Calculated properties

With a mean-field microkinetic model on rev-vdW-DF2 (worse than guessing on published processes), we obtain for the Ru(C6H6)(chd)/purge/O3/purge cycle for thermal Ru ALD on Ru(10-11) (doses: 10 Pa for 2 s then 100 Pa for 10 s, with 5 s purges, chd: 1,3-cyclohexadiene) (remark: this model missed its lab check; the model has no sink for the precursor's carbon, so any that stays limits growth; saturation is unsure, as dense layers rebuild the surface; no growth of Ru, with solid RuO2 favoured; that may be false, as this functional puts deposition too far uphill) a net Ru GPC at 100 °C of 0.00 atoms/nm² and a net Ru GPC at 200 °C of 0.00 atoms/nm².

Calculations on thermal ALD of RuSi on Ru/Si-terminated CsCl-type RuSi(110) from Ru(Me-amd)2(CO)2, then SiH3N(CH3)2 (doses: 10 Pa for 2 s then 100 Pa for 10 s, with 5 s purges, Me-amd: N,N'-dimethylacetamidinate) with a mean-field microkinetic model on optB88-vdW//rev-vdW-DF2 (worse than guessing on published processes) (remark: this model missed its lab check; growth from the precursor alone may be false; the model has no sink for the precursor's carbon, so any that stays limits growth; self-limited growth, off the film's composition) yield a net Ru GPC at 400 °C of 10 atoms/nm² and a net Si GPC at 400 °C of 16 atoms/nm².